compound	space group	theory	remark	result
BaPd$_3$Zn$_9$	C2/m	r²SCAN	-	first-neighbor distance r(Zn–Zn) 2.59 Å; minimum palladium–zinc bond distance d$_{min}$ 2.62 Å; minimum barium–zinc bond distance d$_{min}$ 3.25 Å
BaMn$_2$Ga$_9$	P6/mmm	r²SCAN	-	relative change in magnetic moment per unit volumetric strain, (dM/M)/(dV/V) 1.64; bulk modulus (K) 59.1 GPa
RbBePuSe$_3$	P2$_1$/m	r2SCAN+rVV10	-	electron effective mass m* 21.00 mₑ
Cu4Zn3	Immm	r²SCAN	-	elastic modulus c$_{11}$ 208 GPa; elastic modulus c$_{12}$ 132 GPa; elastic modulus c$_{13}$ 75.2 GPa; elastic modulus c$_{22}$ 147 GPa; elastic modulus c$_{23}$ 135 GPa; elastic modulus c$_{33}$ 203 GPa
Sr3ZrSi2O9	P21/c	r²SCAN	-	zirconium electric field gradient (V$_{zz}$) 10.3 ×10²¹ V/m²; asymmetry parameter of the electric field gradient at Zr 0.74; abs(C$_Q$) for Zr 44.0 MHz; highest NQR transition frequency for Zr 12.2 MHz
KCaAlTe$_3$	Cmcm	r2SCAN with spin–orbit coupling	-	r2SCAN E$_g$ w/ SOC 1.52 eV
CaFe$_5$Si$_3$	Cmcm	HSE	-	computed E$_{gap}$ 0.00 eV
C8H4N16O2	P21/c	r2SCAN+rVV10 shifted to the HSE06 gap	-	static index of refraction (electronic only) 1.88; high-frequency dielectric constant 3.55; n at 589 nm 1.98; birefringence Δn at long wavelengths 0.180; birefringence Δn at 589 nm 0.151; Abbe value 9.9
Mg$_5$AgSn$_4$	P4/mmm	r²SCAN	-	mean atoms-in-molecules (AIM) basin volume for Mg 7.6 Å3; mean atoms-in-molecules (AIM) basin volume for Ag 32.9 Å3; mean atoms-in-molecules (AIM) basin volume for Sn 38.3 Å3
Ca2OsN4	P21	r²SCAN	-	mean atomic volume 15.8 Å^3/atom
Y$_2$CuSi	P2$_1$/m	r²SCAN	metallic, and in good metals electrons carry most of the heat	Pugh's ductility index (B/G) 1.73; v$_l$ 5.26 km s⁻¹; shear wave velocity 3.01 km s⁻¹; average speed of sound 3.34 km s⁻¹; characteristic Debye temperature Θ 355 K; minimum lattice thermal conductivity 0.80 W m⁻¹ K⁻¹
AgAu$_5$Zn$_4$	P4/mmm	r²SCAN	-	ε$_1$ at 633 nm -17; absorptive part ε$_2$ of the complex permittivity for 633 nm light 7.7
C$_5$H$_8$Cl$_8$N$_6$O$_4$P$_6$	P-1	r2SCAN+rVV10	-	E$_{form}$ -0.65 eV per atom
Sr$_3$Al$_4$Ge$_2$	P-62m	r²SCAN	-	spectral position of the reflectivity minimum 450 nm; reflectance at the dip 55 %
Au$_3$Zn$_4$	R-3m	r²SCAN	-	average interband contribution to Im(ε) in the 800–2500 nm range 50
RbAgHfTeSe$_2$	P2$_1$/m	r2SCAN+rVV10	-	minimum silver–selenium bond distance d$_{min}$ 2.63 Å; minimum hafnium–selenium bond distance d$_{min}$ 2.71 Å; minimum silver–tellurium bond distance d$_{min}$ 2.83 Å; minimum rubidium–selenium bond distance d$_{min}$ 3.39 Å
Sc$_4$Ni$_2$RhCu	R-3m	r²SCAN	-	elastic modulus c$_{11}$ 186 GPa; elastic modulus c$_{12}$ 83.8 GPa; elastic modulus c$_{13}$ 82.3 GPa; elastic modulus c$_{33}$ 186 GPa; elastic modulus c$_{44}$ 52.9 GPa; elastic modulus c$_{14}$ 0.1 GPa
SrMg$_5$Ag$_2$	Immm	r²SCAN	-	absorption cross section per particle volume (C$_{abs}$/V) for a small sphere immersed in water, 400 to 700 nm 19 μm²/μm³; absorption cross section per particle volume (C$_{abs}$/V) for a small sphere immersed in water, 700 to 1350 nm 2.9 μm²/μm³
Mg$_2$Au$_3$Ga$_2$	C2/m	r²SCAN	-	ε$_1$ at 633 nm -2.9; absorptive part ε$_2$ of the complex permittivity for 633 nm light 20
Sr$_4$PdGa$_3$	Pmm2	r²SCAN	-	E$_{form}$ -0.53 eV per atom
Mg$_4$PdPt	C2/m	r²SCAN	-	Pd 4d contribution to N(E$_F$) in states per eV per Pd atom 0.14; Pt 5d contribution to N(E$_F$) in states per eV per Pt atom 0.21
Tl$_4$Mo$_5$O$_{17}$	P-1	r²SCAN	-	2p-projected electron count per O site in the occupied bands 4.7; occupied O 2p band centre relative to the VBM -2.73 eV
CsAu$_3$Se$_2$	P-3m1	r2SCAN+rVV10	-	bulk modulus B 19 GPa
Ba$_2$Sr$_2$As$_2$O	I4/mmm	r2SCAN+rVV10 shifted to the HSE06 gap	-	n$_o$(589 nm) 2.96; c-axis refractive index at 589 nm 2.95